Simulation summary

1. aqueous-phase [In(NO<sub>3</sub>)<sub>2</sub>(H<sub>2</sub>O)<sub>4</sub>]+, octahedral, singlet, ligand bound by 2 O; ligand, in any protonation state: nitrate: B3LYP-D4/C-PCM with 12 explicit outer waters d<sub>av</sub>(In–O_ligand) 2.233 Å, In–water bond distance (avg.) 2.184 Å, no. of H-bonds donated to outer H₂O 7, hydrogen-bond number N<sub>HB</sub> (donor: outer waters, acceptor: solute) 6